Simulation summary

When Ba2InO3Cl (P4/nmm) is calculated with r²SCAN+D3(BJ) (remark: without LO-TO splitting), the maximum zone-center phonon frequency (no LO-TO splitting) is 581 cm⁻¹.
When MgO (uniaxial ε_[111] = +2.25%, ε⊥ = 0) is calculated with PBEsol, the theoretical minimum direct band gap is 4.359 eV. In experiments on unstrained MgO (rock salt, Fm-3m), the band gap is 7.7 eV.